With GGA-PBEsol, we obtain for Ir2NiCu2Al5 in Cm (+3% biaxial strain in the (010) plane, other dimensions held) a density of states within about 0.2 eV of the Fermi level of 0.412 states/eV per atom, an energy relative to the unstrained cell of 24.12 meV/atom and a mean in-plane stress, positive in tension of 8.150 GPa.
Calculations on CoAgCu2 in Pmm2 with GGA-PBEsol yield a density of states within about 0.2 eV of the Fermi level of 0.684 states/eV per atom, a spin polarisation near the Fermi level of -51.37 % and a largest spin moment on one atom of 1.687 μB.